Simulation summary

Calculations on the point defect Ni_{Pt} in hexagonal LaPtCu4 (P-6m2) (on 1 of 6 sublattice sites) with PBEsol+DMFT yield a largest lasting moment of a d shell in the paramagnet of 0.055 μB and a largest instantaneous moment of a d shell of 0.986 μB.
With HSE06, we obtain for a (100)-oriented slab of TiNiSi2 (about 11 Å thick, orientation given in the ordered crystal's axes, with tantalum in place of the outermost titanium) a calculated band gap of 0.0 eV.
With LDA, we obtain for the neutral point defect V_{Sc} in rhombohedral Y3Sc2 (R-3m) (35-atom host supercell, Y-rich regime) (remark: doubtful: it includes the strain energy of another functional's geometry) a formation energy of 2.0 eV.
Calculations on the trigonal Ce2N2Se (11-20) surface (P-3m1) (3.9 Å thick) with r²SCAN yield an ionization energy of 4.6 eV.